Simulation summary

Task: estimate the r2SCAN+rVV10 result for K2GeTe5 (I4/mcm).
Answer: mean Bader basin volume (K) 21.6 Å³, mean Bader basin volume (Ge) 19.5 Å³ and mean Bader basin volume (Te) 40.9 Å³

Task: estimate the DFT-r2SCAN result for cubic Ge6Ru7Y4 (Im-3m, No. 229).
Answer: reflectance (450 nm) 51 %, reflectance (550 nm) 53 %, reflectance (633 nm) 57 % and reflectance (650 nm) 57 %

Q: What does r2SCAN+U+rVV10 shifted to the HSE06 gap give for rhombohedral Mn3NiO8 (R-3m, No. 166)?
A: The refractive index at long wavelengths is 2.58, the electronic permittivity is 6.65, the refractive index at 589 nm is 2.79, the birefringence at long wavelengths is 0.556, the birefringence at 589 nm is 0.654 and the onset of direct absorption at 1 per μm is 2.69 eV.

Q: What does r2SCAN+rVV10 give for C12H10Br2Te (I41)?
A: The field gradient Vzz (Te) is 52.3 ×10²¹ V/m², the field gradient's asymmetry (Te) is 0.97, the field gradient Vzz (Br) is 42.4 ×10²¹ V/m², the field gradient's asymmetry (Br) is 0.02, the quadrupole coupling size (Br) is 316 MHz and the highest NQR line (Br) is 158 MHz.

Task: estimate the DFT-HSE06 result for monoclinic FeKSe2 (C2/c, No. 15).
Answer: calculated least direct gap 2.20 eV

Task: estimate the DFT-r2SCAN result for rhombohedral Ba3Mg2O12SrTe2 (R3m, No. 160).
Answer: mean Bader basin volume (Ba) 20.9 Å³, mean Bader basin volume (Sr) 16.5 Å³, mean Bader basin volume (Mg) 4.7 Å³, mean Bader basin volume (Te) 8.2 Å³ and mean Bader basin volume (O) 13.3 Å³

Task: estimate the DFT-r2SCAN result for monoclinic F8RhZn2 (C2/m, No. 12).
Answer: field gradient Vzz (Zn) -4.55 ×10²¹ V/m², field gradient's asymmetry (Zn) 0.12, quadrupole coupling size (Zn) 13.4 MHz, highest NQR line (Zn) 4.01 MHz, field gradient Vzz (Rh) -22.7 ×10²¹ V/m² and field gradient's asymmetry (Rh) 0.05

Q: What does DFT-r2SCAN give for cubic P3Sc4 (I-43d, No. 220)?
A: The formation energy is -1.46 eV per atom.